DFT results

ordered In₀.₂Ga₀.₈P₀.₆As₀.₄ [R3m], +1.5% uniaxial strain along [11-20] | SevenNet-0+D3(BJ) (machine-learned potential) | total energy per atom referenced to zero strain: 1.101 meV atom⁻¹ | uniaxial stress σ (positive in tension): 1.074 GPa